Formula; Symmetry; Method; Remark; Result
Co5Ir; C2/m; r²SCAN; -; "dNN(Co–Co) 2.47 Å; NN Co–Ir separation 2.55 Å"
tetragonal Ti10CrSb5; #97; r²SCAN; -; "avg. Bader vol. (Ti) 12.9 Å3; avg. Bader vol. (Cr) 18.6 Å3; avg. Bader vol. (Sb) 28.6 Å3"
tetragonal Fr2NaNiF6; #139; r2SCAN+U; -; "E above hull 21 meV atom⁻¹; mass density 6.22 g/cm^3; spin-orbit-corrected formation energy per atom -2.585 eV atom⁻¹"
hexagonal LaPdHg; #189; r²SCAN; -; "interband ε2 at 0.5 eV 95; interband ε2 at 0.75 eV 49; interband ε2 at 1 eV 26; interband ε2 at 1.25 eV 18; interband ε2 at 1.5 eV 19; interband ε2 at 2 eV 15"
tetragonal ScNbSi; #129; r²SCAN; -; "elastic stiffness C11 148 GPa; elastic stiffness C12 148 GPa; elastic stiffness C13 66.5 GPa; elastic stiffness C33 242 GPa; elastic stiffness C44 69.3 GPa; elastic stiffness C66 115 GPa"
triclinic CsYSn2Cl8; #2; r2SCAN+rVV10; -; "avg. Bader vol. (Cs) 37.9 Å3; avg. Bader vol. (Y) 14.1 Å3; avg. Bader vol. (Sn) 26.7 Å3; avg. Bader vol. (Cl) 32.2 Å3"
hexagonal SrMg6Ga4; #187; r²SCAN; -; "ε1 at 633 nm -5.1; ε2 at 633 nm 36"
monoclinic Zn3Co2Al4O12; #12; r2SCAN+U; -; "avg. Bader charge (Zn) 1.34 e; avg. Bader charge (Co) 1.50 e; avg. Bader charge (Al) 2.58 e; avg. Bader charge (O) -1.45 e"
Pd6Zn3In; P21/m; r²SCAN; -; "electric field gradient (EFG) Vzz at indium nuclei -3.56 ×10²¹ V/m²; asymmetry parameter η of the In EFG tensor 0.46; absolute value of the nuclear quadrupole coupling constant of indium 66.4 MHz; highest ν_NQR(In) 10.9 MHz"
tetragonal Ru4IrGa5; #123; r²SCAN; -; E_f -0.37 eV atom⁻¹
monoclinic Rb2(O2)F2; #14; HSE06; -; maximum magnitude of the atomic-sphere moment μ(O) 0.56 Bohr magnetons
AgMn2SnSe4; I-42m; r2SCAN+rVV10; metallic, and in good metals electrons carry most of the heat; "bulk-to-shear modulus ratio 7.37; P-wave velocity VP 3.42 km s⁻¹; S-wave velocity VS 1.16 km s⁻¹; vm 1.32 km s⁻¹; θD 131 K; minimum phonon thermal conductivity 0.36 W m⁻¹ K⁻¹"
tetragonal Rh2AuZn3; #123; r²SCAN; -; "unscreened plasma energy of the conduction electrons 5.34 eV; lowest bare plasma energy over all polarisations 4.78 eV; −ε1/ε2 at 633 nm 0.35; absorptance averaged over the solar spectrum in the opaque limit 37 %; T_vis of a 10 nm film 26 %; bandwidth of hyperbolic dispersion 0.00 eV"
monoclinic PbBiO2(NO3); #8; r2SCAN+rVV10; -; electron effective mass m* 1.20 m0
triclinic C14H16O3S; #2; r2SCAN+rVV10; -; electron effective mass m* 7.20 m0
Sr5AgGa2; I4/mcm; r²SCAN; -; "avg. Bader charge (Sr) 1.16 e; avg. Bader charge (Ag) -2.11 e; avg. Bader charge (Ga) -1.78 e"